Calculated properties

Calculations on gaseous YCp3(C2H4) with PBE0-D3(BJ) yield a shortest center-to-ligand Y-C distance of 2.669 Å, a longest Y-C bond length, centre to ligand of 3.176 Å, an IAO net atomic charge on the central yttrium atom of 1.20 e and a Bader charge of the central Y atom of 1.94 e.